At the r2SCAN level, a (001) film of CmAs (about 12 Å thick, with Y for the outermost Cm) shows a magnetic moment per atom of 1.75 μ_B/atom. According to HSE06, a (001)-oriented film of Pb2RuBiO6 (~8 Å thick, indexed on the ordered crystal's axes, outermost Pb replaced by Ba) has a magnetic moment per atom of 0.30 μ_B/atom. At the r2SCAN level, Co3Ni3Cu10 [Cmmm] shows a magnetic moment per atom of 0.44 μ_B/atom. According to r2SCAN+D3(BJ)-ATM, a (11-20) slab of rhombohedral FrOsF6 [R-3, no. 148] (thickness t = 8.1 Å) has a magnetic moment per atom of 0.38 μ_B/atom. According to optB88-vdW, tetragonal Fe3Co2Pd [P4/mmm, no. 123] has a magnetic moment per atom of 2.04 μ_B/atom. At the r2SCAN+rVV10 level, the (100) surface of MgMnGe [P4/nmm] (7.7 Å film) shows a magnetic moment per atom of 1.10 μ_B/atom. According to PBEsol, orthorhombic Ni7LiCu4 [Pmm2, no. 25] has a magnetic moment per atom of 0.21 μ_B/atom. At the rev-vdW-DF2 level, orthorhombic ordered MnBr0.25Cl0.25I2.5 [Imm2, no. 44] shows a magnetic moment per atom of 1.00 μ_B/atom. At the HSE06 level, tetragonal RhCo4Ga5 [P4/mmm, no. 123] shows a magnetic moment per atom of 0.34 μ_B/atom. At the HSE06 level, a (100) slab of orthorhombic YRuO3 [Pnma, no. 62] (thickness t = 8.7 Å) shows a magnetic moment per atom of 0.20 μ_B/atom. At the PBEsol level, monoclinic Mn2Ag2AlS6 [C2/m, no. 12] shows a magnetic moment per atom of 0.45 μ_B/atom. At the HSE06 level, tetragonal Fe5Co2Pt2Ni [P4mm, no. 99] shows a magnetic moment per atom of 2.16 μ_B/atom. According to LDA, monoclinic ordered Hf0.5Ti0.5Au [C2/m, no. 12] has a magnetic moment per atom of 0.25 μ_B/atom. According to HSE06, Co4Zn [I4/m] has a magnetic moment per atom of 1.46 μ_B/atom. At the HISS level, tetragonal BaCrS2 [P4/nmm, no. 129] shows a magnetic moment per atom of 1.00 μ_B/atom. According to HSE06, the (10-10) surface of Sr2Ni3 [P-3m1] (3.5 Å film) has a magnetic moment per atom of 0.55 μ_B/atom. At the PBEsol level, monoclinic VCo3Ni2 [C2/m, no. 12] (remark: doubtful) shows a magnetic moment per atom of 0.49 μ_B/atom. According to r2SCAN, orthorhombic Mn7As3P [Amm2, no. 38] has a magnetic moment per atom of 1.89 μ_B/atom. At the PBEsol level, a (10-11) slab of trigonal CaIr2O6 [P-31m, no. 162] (thickness t = 13.2 Å) shows a magnetic moment per atom of 0.16 μ_B/atom. At the PBEsol level, the (001) surface of Fe2CoPt3 [P2/m] (13.0 Å film) shows a magnetic moment per atom of 1.48 μ_B/atom. At the sX-LDA level, monoclinic VAlO3 [P2_1/m, no. 11] (remark: not the ground state) shows a magnetic moment per atom of 0.40 μ_B/atom. At the PBEsol level, a (110) slab of cubic NpTe [Pm-3m, no. 221] (thickness t = 7.8 Å) shows a magnetic moment per atom of 2.45 μ_B/atom. According to PBEsol, La3CrAl3Ge2 [P-62m] has a magnetic moment per atom of 0.30 μ_B/atom. According to LDA, CoPd3 [I4/mmm] has a magnetic moment per atom of 0.72 μ_B/atom. In experiments on CoPd3 (phase not stated), the saturation moment per atom is 0.84 μB. According to PBEsol+SOC, a (100) slab of GdAlO3 perovskite (thickness t = 5.3 Å) has a magnetic moment per atom of 1.39 μ_B/atom. At the PBEsol level, a (100) slab of tetragonal FePt4Ni3 [I4/mmm, no. 139] (thickness t = 7.6 Å) shows a magnetic moment per atom of 0.78 μ_B/atom. According to PBEsol, cubic ordered K0.5Rb0.5UO3 [Fm-3m, no. 225] has a magnetic moment per atom of 0.20 μ_B/atom. At the LDA level, Mn2As2O7 [C2/m] (remark: not the ground state) shows a magnetic moment per atom of 0.91 μ_B/atom. According to TM, orthorhombic MnCoCuNi [Pmmm, no. 47] has a magnetic moment per atom of 1.38 μ_B/atom. According to r2SCAN+rVV10, a (101) slab of tetragonal Rh3Ni4 [I4/mmm, no. 139] (thickness t = 7.8 Å) has a magnetic moment per atom of 0.92 μ_B/atom. At the PBEsol level, a (110) slab of cubic HfIrCoAl [F-43m, no. 216] (thickness t = 4.3 Å) shows a magnetic moment per atom of 0.00 μ_B/atom. At the HSE06 level, Mn5Fe2Ni3 [P4/mmm] (remark: doubtful: the run may have ended in a false, metastable or unconverged electronic or spin state) shows a magnetic moment per atom of 2.10 μ_B/atom.